First-principles data

## Ge, titanium in an interstitial position (Ti_i)
DD-RSH-CAM results
d_NN(Ti–Ge) at q = +2: 2.58 Å
d_NN(Ti–Ge) at q = +1: 2.57 Å

## F interstitial in amorphous In2O3, -1 charge state, F as fluoride coordinated to three In atoms at 2.29, 2.31 and 2.35 Å
r²SCAN results
remark: a learned potential made the glass
wavenumber of the highest harmonic normal mode of the defect in a frozen host: 290 cm-1
Bader charge q_Bader of that F: -0.81 e

## the aqueous equilibrium [TeF4(H2O)] + F⁻ ⇌ [TeF5]⁻ + H2O
PBE0-D3(BJ)/SMD//B3LYP-D4 with no outer waters results
remark: the same calculation in ωB97M-V/SMD missed its lab check; the method's mean absolute error on like measurements is 8.8 log units
log10 K_assoc at T = 25 °C: 20.5

## H_i in a-In-Ga-Zn-O (In:Ga:Zn = 5:1:3), N = 168 atoms, sample 4, E_F − E_CBM = 0, with respect to ½H2
r²SCAN results
remark: a learned potential made the glass; the activation energy is too high, to judge by measurements
sum of the lowest formation energy and the long-range migration barrier, charge +1: -0.09 eV

## Mg-doped monoclinic HfO2 (P21/c) with Mg on 3.12% of cation sites and charge-compensating vacancies on 1.56% of O sites, lattice-matched to the polar phase's (111) plane under +3% biaxial strain, own minimum-energy orientation, cation disorder from a single Hf31MgO63 SQS
HSE06 on r²SCAN+rVV10 geometries results
remark: not checked against measurements
calculated energy band gap (counting any defect levels): 5.47 eV

## gas-phase dissociative electron attachment e⁻ + Si(SiMe3)F3 → SiF3⁻ + SiMe3
PBE0-D3(BJ)//ωB97X-D3(BJ) results
remark: not checked against measurements
thermochemical onset at 0 K: 1.34 eV

## amorphous ZrO2, one Ar atom, at one cell's bottleneck, in a ring of 5 Zr and 5 O atoms, centred 0.95 Å from the nearest atom of the undisturbed glass, closest contact Ar to O 2.41 Å
r²SCAN+rVV10 results
remark: not checked against measurements; a learned potential made the glass; bonds of the glass change; a lower path may be missing
activation energy for permeation, from the gas phase to the top of the easiest path through the glass: 5.13 eV
E_TS − E_min for diffusion (TS: highest point of the easiest path through the glass, min: lowest-energy site): 4.01 eV
zero-point energy correction to the permeation barrier: 0.03 eV

## cubic BN, carbon incorporated on the boron sublattice next to a boron-site vacancy (C_B–V_B), lowest-energy configuration for each charge state
DD-r²SCAN results
remark: not checked against measurements
transition level ε(0/−1) measured from the VBM: 2.64 eV
shift per unit pressure of the (0/-1) defect level measured from the valence band edge, E_T − E_V: 5 meV/GPa
shift per unit pressure of the (0/-1) trap depth measured from the conduction band edge, E_C − E_T: -1 meV/GPa

## gas-phase reaction MoCl5 + Si(OSiH3)3 → MoCl4 + SiCl(OSiH3)3, second reactant: a molecular model of an E′ centre, which is a threefold Si with an unpaired electron; surface modeled: silica
ωB97X-D3(BJ) results
first product's Hirshfeld charge on molybdenum: 0.61 e
Si–Cl internuclear separation for the new bond in the second-listed product: 2.06 Å
Mayer bond order of the new Si-Cl bond in the second product: 1.12
partial atomic charge (Hirshfeld) of the reaction-center Si in product 2: 0.57 e

## gaseous WF(OH), name: fluoro(hydroxo)tungsten
r²SCAN-D4//ωB97X-D3(BJ) results
remark: not checked against measurements; a ground state's spin is unsure
ionisation energy (vertical): 7.30 eV
adiabatic ionization potential: 7.24 eV
vertical electron affinity (VEA): 0.79 eV
adiabatic electron affinity (AEA): 0.84 eV

## bare noncrystalline HfO2, reaction MoO2Cl2 → MoO2Cl* + Cl*, supercell area 1.19 nm², p_gas = 10 Pa
transition-state theory on HSE06-D3(BJ)//r²SCAN+rVV10 results
remark: r2SCAN+rVV10 missed its lab check on sticking probabilities; no saddle was found; one patch of a glass that a learned potential made; the path is probably at a poor site
log10 of the forward rate per site in s⁻¹ at 250 °C, ignoring the reverse reaction: 4.2

## reaction Mo((CH3)3CN)* + O* → Mo(CH3C(CH2)(CH3)N)* + OH* on Mo(321)
optB88-vdW//rev-vdW-DF2 results
remark: this method puts whole depositions too far uphill
reaction energy for separately adsorbed reactants and products: 0.42 eV

## rhombohedral Sb2Te3 in R-3m, rhombohedral, tantalum incorporated on the antimony sublattice (Ta_Sb)
HSE results
remark: an unsure finite-size correction; spin-orbit coupling matters here, and is left out; a less sure level; less sure for a partly filled d or f shell; a charge may not be stable; this method missed its lab check
transition level ε(+2/+1) measured from the VBM: 0.24 eV
transition level ε(+2/+1) measured down from the CBM: 0.19 eV
transition level ε(+1/0) measured from the VBM: 0.38 eV
transition level ε(+1/0) measured down from the CBM: 0.05 eV

## InGaZnO4 in the R3m structure with 25% Si occupancy of the Ga positions (dopant density 3.1×10²¹ cm⁻³), layered Ga/Zn ordering, periodically repeated neutral impurities, r2SCAN lattice of the pure host crystal, spin-orbit coupling not included
HSE06 on r²SCAN geometries results
remark: not checked against measurements
E_F − E_C (undoped host with the same number of electrons in jellium): 2.116 eV

## gas-phase reaction Ti(nBu)(NMe2)3 → TiH(NMe2)3 + C4H8, C4H8: 1-butene
ωB97M(2)//ωB97M-V results
remark: not checked against measurements
one-step enthalpy of the transition state relative to the reactants at 298 K: 147.8 kJ mol⁻¹

## dissociative attachment (e + PbF → Pb + F⁻, gas phase)
r²SCAN-D4//ωB97X-D3(BJ) results
remark: not checked against measurements; an atom's spin-orbit lowering may be too small
thermochemical onset at 0 K: 0.90 eV